First-principles data

- Cd2Zn3Te5 [Cm], Ga substituting for Cd (site 2 of 2), 1 in 6: GGA-PBEsol ΔE_sub 1.03 eV